Compound & Space group & Functional & Average volume per atom [Å³ per atom] \\
\hline
ordered In0.75Ga0.25Se & R3m & HSE06+D3(BJ) & 26.9 \\